With rVV10, we obtain for indium substituting for platinum (next to 3 Se and 3 Te) in trigonal Pt₅Se₆Te₄ [No. 164] (1 in 20) a substitution energy of 0.19 eV.

Calculations on manganese substituting for germanium in rhombohedral As₂GeTe₄ [No. 166] (1 in 4) with mBJ yield a calculated maximum bandgap in the neighbourhood of the Fermi energy of 0.485 eV and a calculated energy of the lowest unoccupied state relative to the highest occupied state of 0.485 eV.

Calculations on a neutral vanadium vacancy defect (next to 1 S and 5 Se) in monoclinic Mo₂S₅Se₃V₂ [No. 6] (24-atom cell) with HSE06+D3(BJ) (remark: doubtful: the cell, or its vacuum, may be too small for this result) yield a DOS near EF (about ±0.4 eV) of 0.250 states/eV per atom.

With DFT-r2SCAN, we obtain for a neutral magnesium vacancy defect in monoclinic Mg₂ScZn₉ [No. 12] (36-atom cell) an average outward displacement of the defect's nearest neighbors of -0.030 Å and a largest displacement magnitude among host-lattice atoms of 0.097 Å.